First-principles data

r²SCAN with HSE06 band edges gives the Sn4As3/4H-SiC(000-1) contact (remark: this method failed its lab check) a φBn of 1.93 eV and a φBp of 1.21 eV.

r²SCAN+rVV10 with HSE06 band edges predicts that ZrW2(111) (Fd-3m) on Si2N2O(110) (Cmc21) (remark: this method failed a lab check: a barrier's change between two metals on one substrate) has a φBn of 3.30 eV and a φBp of 3.35 eV.

r²SCAN with HSE06 band edges gives the Er/ZnS(110) contact (remark: this method failed a lab check: a barrier's change between two contacts on one III–V crystal; this method failed a lab check: a barrier's change between two nitrides or other such compounds on Si or Ge; 4f levels left out) a φBn of 0.61 eV and a φBp of 2.74 eV.

r²SCAN with HSE06 band edges gives the NiB/Ga2AsSb(110) contact (remark: this method failed its lab check) a φBn of 0.10 eV and a φBp of 0.32 eV.